In2Se3-tet/HfNCl bilayer
functional: r2SCAN+rVV10
adhesion energy: 11.9 meV/Å^2
vdW gap width: 3.45 Å
interfacial dipole: 0.0655 eV

ZrNBr/Sb2Te2Se bilayer
functional: r2SCAN+rVV10
adhesion energy: 13.5 meV/Å^2
vdW gap width: 3.65 Å
interfacial dipole: -0.0450 eV

MgI2/MoSSe bilayer
functional: r2SCAN+rVV10
adhesion energy: 12.3 meV/Å^2
vdW gap width: 3.71 Å
interfacial dipole: -0.0894 eV

arsenene/GeH bilayer
functional: r2SCAN+rVV10
adhesion energy: 7.97 meV/Å^2
vdW gap width: 2.76 Å
interfacial dipole: 0.0164 eV

MoSe2/ZrNI bilayer
functional: r2SCAN+rVV10
adhesion energy: 15.9 meV/Å^2
vdW gap width: 3.68 Å
interfacial dipole: 0.0750 eV

HfS2 on Mo0.25W0.75S2
functional: r2SCAN+rVV10
adhesion energy: 15.9 meV/Å^2
vdW gap width: 3.33 Å
interfacial dipole: 0.0380 eV

ZrSSe on WSeTe
functional: r2SCAN+rVV10
remark: unreliable, as it has next to no gap
adhesion energy: 16.3 meV/Å^2
vdW gap width: 3.67 Å
interfacial dipole: 0.485 eV

Mg(OH)2/In2Se3-oct bilayer
functional: r2SCAN+rVV10
remark: unreliable, as it has next to no gap
adhesion energy: 13.2 meV/Å^2
vdW gap width: 2.60 Å
interfacial dipole: -1.25 eV

CdCl2/SbI3 bilayer
functional: r2SCAN+rVV10
adhesion energy: 8.70 meV/Å^2
vdW gap width: 3.59 Å
interfacial dipole: -0.0230 eV

MoSe2 on MgAl2Se4
functional: r2SCAN+rVV10
adhesion energy: 14.1 meV/Å^2
vdW gap width: 3.55 Å
interfacial dipole: 0.102 eV

antimonene on BiTeBr
functional: r2SCAN+rVV10
remark: unreliable, as it has next to no gap
adhesion energy: 10.4 meV/Å^2
vdW gap width: 3.58 Å
interfacial dipole: -0.121 eV

MoSSe/phosphorene bilayer
functional: r2SCAN+rVV10
adhesion energy: 18.9 meV/Å^2
vdW gap width: 3.52 Å
interfacial dipole: -0.0412 eV

WS2/HfNCl bilayer
functional: r2SCAN+rVV10
adhesion energy: 15.3 meV/Å^2
vdW gap width: 3.38 Å
interfacial dipole: 0.0785 eV

CF/WTe2 bilayer
functional: r2SCAN+rVV10
adhesion energy: 14.8 meV/Å^2
vdW gap width: 3.28 Å
interfacial dipole: 0.0559 eV

HfSSe/WSe2 bilayer
functional: r2SCAN+rVV10
adhesion energy: 15.6 meV/Å^2
vdW gap width: 3.50 Å
interfacial dipole: 0.0693 eV

AlOCl on WTeSe
functional: r2SCAN+rVV10
adhesion energy: 13.0 meV/Å^2
vdW gap width: 3.46 Å
interfacial dipole: -0.0992 eV